First-principles data

## Cu5 Pt1 in No. 8, neutral Cu vacancy (VCu) (site 4 of 5), Cu-rich case, periodic cell with 36 atoms
PET-OMat-S (machine-learned potential) results
ΔEf: 1.2 eV

## As3 Ga6 N1 P2 in No. 5, neutral H interstitial (H_i), supercell size: 36 atoms, reference: pure elements
MS1 results
remark: doubtful: it includes the strain energy of another functional's geometry
ΔEf: 0.8 eV

## In5GaP5As in Pmm2, neutral P vacancy (site 4 of 5), 24-atom cell, from the pure elements
GGA-PBEsol results
remark: doubtful
ΔEf: 2.5 eV

## Ba1 P2 Rh1 Ru1 in No. 119, neutral B interstitial (B_i), supercell size: 25 atoms, reference: pure elements
SOGGA results
remark: doubtful: it includes the strain energy of another functional's geometry
ΔEf: 1.0 eV

## Zr2TiAl3 in P63/mmc, neutral Al-on-Zr antisite, 36-atom cell, from the pure elements
GGA-PBEsol results
ΔEf: 0.9 eV

## Ir1 Y1 Zn1 in No. 63, neutral Ir vacancy (VIr), supercell size: 36 atoms, reference: pure elements
r²SCAN results
ΔEf: 1.8 eV

## Zr3TiAs4 in P3m1, neutral Ti vacancy, 32-atom cell, from the pure elements
MACE-MPA-0 (machine-learned potential) results
ΔEf: 2.0 eV

## Co2 Mg1 V1 in No. 123, neutral Mg vacancy (Vac_Mg), supercell size: 32 atoms, reference: pure elements
PET-OMat-S (machine-learned potential) results
ΔEf: 2.1 eV

## Ag12 Au1 Sn3 in No. 38, neutral Ag vacancy (VAg) (site 6 of 7), supercell size: 32 atoms, reference: pure elements
PET-OMAD-S (machine-learned potential) results
ΔEf: 0.7 eV

## Ca1 P1 S3, neutral Ca vacancy (VCa) in a sheet, supercell size: 40 atoms, reference: pure elements
GGA-PBEsol results
ΔEf: 6.9 eV

## Se8 Sn2 Ta1 Zr1 in No. 10, neutral Se vacancy (VSe) (next to 2 Sn and 1 Ta), supercell size: 36 atoms, reference: pure elements
PET-OMAD-S (machine-learned potential) results
remark: doubtful: it includes the strain energy of another functional's geometry
ΔEf: 1.1 eV

## Ba1 F6 Ga1 Na1 in No. 149, neutral Ga interstitial (Ga_i), supercell size: 27 atoms, reference: pure elements
HSE results
ΔEf: 3.0 eV

## NbRu3Si2 in P4/mmm, neutral Ru-on-Si antisite, 24-atom cell, from the pure elements
GGA-PBEsol results
ΔEf: 2.8 eV

## Sc3PdAg2 in P4/mmm, neutral Pd vacancy, 24-atom cell, from the pure elements
HSE results
remark: doubtful: it includes the strain energy of another functional's geometry
ΔEf: 2.8 eV

## Al2 Au8 Mg1 in No. 2, neutral Al on the Au site (AlAu) (13-fold site), supercell size: 33 atoms, reference: pure elements
HSE results
remark: doubtful: it includes the strain energy of another functional's geometry
ΔEf: -0.2 eV

## C3 Hf6 N4 Zr1 in No. 12, neutral C vacancy (VC) (site 1 of 2), supercell size: 42 atoms, reference: pure elements
PET-OMAD-S (machine-learned potential) results
ΔEf: 2.0 eV